With r2SCAN, we obtain for Sr2CrMoO6 (Fm-3m, no. 225) a calculated band gap of 0.0 eV.
Calculations on ZnSnP2 (P-4m2) with r2SCAN+rVV10 yield a calculated band gap of 0.9 eV. When ZnSnP2 (I-42d) is measured, the band gap is 1.45 eV (298 K).